Calculated properties

InB₃O₆ in No. 5 was studied in G0W0@r2SCAN, where its calculated difference between the direct and fundamental G0W0 band gaps without excitonic effects equals 0.38 eV.

Within HSE06 with spin-orbit coupling where it matters, over all directions, Sr₂CaWO₆ in No. 14 is found to have an electron band mass of 1.17 m0.

Within r2SCAN+D4, Pt₃GeC₃₂S₁₆F₄₈ in No. 2 is found to have an atomic volume of 14 Å³/atom.

a LiNbO3-type ZnSnO₃(112̄0) slab in No. 161 was studied in the study of adsorption in HSE06+D4 (starting from r2SCAN+rVV10's structures) (remark: at this coverage), where its HSE06-D4 Ead of H equals -0.85 eV.